DFT results

HISS run on Ge monovacancy near the interface between HfO₂ and Ge(001), on the Ge side, 3.2 Å from interface 1 (HfO₂ on the top (001) face of Ge), site with 4 Ge nearest neighbors (remark: one site in one model; one charge is only metastable; includes a wider rearrangement of the stack; not converged with the cell's size; an unsure charge correction; the same calculation in HSE06 missed its lab check) finished: +1/-1 CTL with respect to the VBM of Ge = 0.97 eV